{"formula": "baddeleyite-type HfO2", "case": "complex of a W substitutional on Hf and an O interstitial, charge +1, spin 1/2, about C1 symmetry, nucleus: Hf with 7 O at 2.05 to 2.27 Å, 3.05 Å from the atom with the most spin", "xc": "PBEsol on HSE06 geometries", "remark": "this charge is never the stable one; the isotropic part lacks core polarization", "isotropic ¹⁷⁷Hf hyperfine coupling a [MHz]": -8.85, "axial ¹⁷⁷Hf hyperfine coupling b (A∥ = a + 2b) [MHz]": -0.29}